Simulation summary

In experiments on BiO4V (C2/c) at ambient pressure, the static permittivity is 68 (ceramic, microwave frequency).
Q: What does DFT (PBEsol) give for dreyerite (BiO4V) (at 3 GPa)?
A: The static dielectric constant ε0 is 28.4.